{"formula": "hexagonal SrRhAs", "sg": "P6_3/mmc", "case": "(11-20) surface plane, 8.3 Å film", "xc": "PBEsol", "density of electronic states g(E) within roughly 0.2 eV on either side of the Fermi level [states/eV per atom]": 0.648}
{"formula": "hexagonal Sc2Ni3Ge", "sg": "P6_3/mmc", "xc": "PBEsol", "atomic volume [Å3/atom]": 13.8}
{"formula": "tetragonal YMn2GeSi", "sg": "I4mm", "case": "(100) surface plane, 3.9 Å film", "xc": "HSE06", "remark": "doubtful", "WF [eV]": 3.94}
{"formula": "Co12HfTiSi8", "sg": "P-6m2", "xc": "PET-OMat-S (machine-learned potential)", "Voigt–Reuss–Hill shear modulus [GPa]": 107.4, "VRH Young's modulus [GPa]": 274.5, "C11 [GPa]": 329.6, "C12 [GPa]": 138.1, "C13 [GPa]": 146.8, "C33 [GPa]": 336.1}
{"formula": "tetragonal CaSc2Pd2", "sg": "P4/mbm", "case": "(100) surface plane, 11.7 Å film", "xc": "r2SCAN", "remark": "doubtful", "density of electronic states g(E) within roughly 0.2 eV on either side of the Fermi level [states/eV per atom]": 0.824}
{"formula": "monoclinic BaY2SeS2", "sg": "C2/m", "xc": "r2SCAN", "mass density [g/cm3]": 5.040, "average nearest-neighbor distance [Å]": 2.866, "a-axis length [Å]": 22.05, "cell parameter along the b axis [Å]": 4.080, "unit-cell edge length c [Å]": 7.088, "lattice parameter β (conventional cell) [degrees]": 108.7}
{"formula": "rhombohedral Ti3Mo3Ru7", "sg": "R3m", "case": "Hf replacing Mo (Hf_Mo) (next to 4 Mo and 12 Ru), 1 in 12", "xc": "HSE06", "energy of substitution [eV]": -2.84}
{"formula": "rhombohedral RbK2BiI6", "sg": "R3", "case": "Sn replacing Bi (Sn_Bi), 1 in 4", "xc": "r2SCAN", "calculated widest gap in the density of states around EF [eV]": 2.084, "calculated energy gap between occupied and unoccupied states [eV]": 0.263}
{"formula": "monoclinic K2CaSn2S4", "sg": "C2/m", "case": "(100) surface plane, 6.5 Å film", "xc": "r2SCAN", "ionization potential (IP) [eV]": 4.36}
{"formula": "monoclinic Pt4Ni5", "sg": "C2/m", "case": "(110) surface plane, 13.3 Å film", "xc": "HSE06", "remark": "doubtful: it includes the strain energy of another functional's geometry", "specific surface energy [J m⁻²]": 1.65}
{"formula": "SrZnCl4", "sg": "I41/a", "case": "(001) surface, 3.6 Å film", "xc": "SG4", "ionization potential (IP) [eV]": 7.33}
{"formula": "trigonal In2AlN2As", "sg": "P3m1", "xc": "OFR2", "density of electronic states g(E) within roughly 0.4 eV on either side of the Fermi level [states/eV per atom]": 0.083}